First-principles data

[r2SCAN] Al substituting for Ru at the coincidence interface of RuAl(110) with Si-terminated 3C-SiC(111), most stable site, one antisite atom per 1.64 nm², matched at 13:20 surface cells, rotated by 16.1°, SiC strained by 0.8% and -1.3% (remark: an idealized interface, with no sites tried inside the SiC; the host has moments that may be an artifact): shortest Al-Al distance from the antisite atom = 2.59 Å, shortest Al-Ru distance from the antisite atom = 2.62 Å, shortest Al-Si distance from the antisite atom = 2.70 Å, shortest Al-C distance from the antisite atom = 3.34 Å, Bader charge of the Al antisite atom = 1.45 e, Hirshfeld magnetic moment of the Al antisite atom = 0.00 μB